First-principles data

HSE gives the Na interstitial (Naᵢ) in orthorhombic lead(II) zirconate (remark: this charge state isn't settled) a shortest Na–O bond length, q = -1 of 2.19 angstrom.